We ran HSEsol on a neutral Hf-on-Sn antisite in a sheet of Hf2SnSe6 (36-atom cell) and found that its calculated max. energy gap near EF is 0.920 eV and its calculated gap between the highest occupied and lowest unoccupied levels is 0.920 eV.
We ran SCAN0 on Na2AcSbTe4 (space group #10) and found that its calculated max. energy gap near EF is 1.917 eV and its calculated gap between the highest occupied and lowest unoccupied levels is 1.917 eV.
When a neutral interstitial O atom in Rb2LiAlH6 (space group #164) (60-atom supercell) is calculated with HSE06, the calculated max. energy gap near EF is 3.612 eV and the calculated gap between the highest occupied and lowest unoccupied levels is 3.612 eV.
When undoped As2Te3 (amorphous) is measured, the optical gap is 0.83 eV (298 K, Tauc gap). We ran r2SCANh on Te-site Cr (3-fold site) in rhombohedral arsenic telluride (1 out of 21) (remark: doubtful: the moment doesn't fit the electron count, so bands are partly filled on this k-mesh) and found that its calculated max. energy gap near EF is 0.258 eV, its calculated gap between the highest occupied and lowest unoccupied levels is 0.000 eV, its net magnetic moment of the simulation cell (spin only) is 3.75 μ_B and its largest local spin magnetic moment μ_spin is 3.580 μ_B.
We ran r2SCAN+D3(BJ) on Ti-site Ta in TiAl2Cl8 (space group #15) (1 out of 4) and found that its calculated max. energy gap near EF is 0.780 eV and its calculated gap between the highest occupied and lowest unoccupied levels is 0.746 eV.
We ran LDA on Se-site Bi (site 1 of 2) in a sheet of Sb2Se3 (antimony selenide) (1 out of 18) and found that its calculated max. energy gap near EF is 0.391 eV and its calculated gap between the highest occupied and lowest unoccupied levels is 0.000 eV.
We ran HSE06 on Se-site S in NaGdSe2 (space group #166) (dopant: S, 25%) and found that its calculated max. energy gap near EF is 2.321 eV, its calculated gap between the highest occupied and lowest unoccupied levels is 2.321 eV, its net magnetic moment of the simulation cell (spin only) is 14 μ_B and its largest local spin magnetic moment μ_spin is 7.029 μ_B.
We ran WC on a neutral O vacancy (site 2 of 4) in Ge3PO4F3 (space group P1) (33-atom cell) and found that its calculated max. energy gap near EF is 3.399 eV and its calculated gap between the highest occupied and lowest unoccupied levels is 3.399 eV.
We ran r2SCAN+rVV10 on a neutral interstitial F atom in NaFeAlH6 (space group #149) (72-atom supercell) and found that its calculated max. energy gap near EF is 1.561 eV and its calculated gap between the highest occupied and lowest unoccupied levels is 0.000 eV.
In the lab, Al0.40Ga0.60As (alloy, F-43m) shows a band gap of 1.92 eV (film, 296 K, band-edge photoluminescence peak energy, composition by AES). We ran HSE06 on Ga-site Si (site 2 of 2) in Ga3Al2As5 (space group #119) (1 out of 9) and found that its calculated max. energy gap near EF is 1.718 eV and its calculated gap between the highest occupied and lowest unoccupied levels is 0.000 eV.
When neutral antisite Au on the Cs sublattice (site 1 of 3) in Cs3RbAu2P2 (space group #6) (32-atom supercell) is calculated with B3PW91, the calculated max. energy gap near EF is 1.862 eV and the calculated gap between the highest occupied and lowest unoccupied levels is 1.862 eV.
In experiments on undoped GeO2 (rutile, P42/mnm), the band gap is 4.6 eV. We ran HSE06 on a neutral O interstitial in GeO2 (space group Pna21) (24-atom cell) and found that its calculated max. energy gap near EF is 4.647 eV and its calculated gap between the highest occupied and lowest unoccupied levels is 4.647 eV.